formula; system; functional; q_TS(Y) of the reacting atom (Bader) [e]; q_TS(O) of the reacting atom (Bader) [e]; q_TS(Si) of the reacting atom (Bader) [e]; q_TS(F) of the reacting atom (Bader) [e]
bare (111) facet of bixbyite-structured Y2O3; ligand transfer O* + SiF4 → O-SiF3* + F*, which hands F to a top Y atom (originally bonded to 5 O), cell area 1.94 nm²; r²SCAN+rVV10; 2.21; -1.61; 3.37; -0.85